Computed values

crystalline La(iPr-guan)3, molecular crystal, space group C2/c, 4 formula units per primitive cell, hypothetical packing copied from the Nd analogue by rev-vdW-DF2 => mean La-N bond length 2.535 Å, shortest intermolecular C-H contact 2.78 Å, shortest intermolecular H-H contact 2.22 Å, shortest intermolecular C-C contact 3.55 Å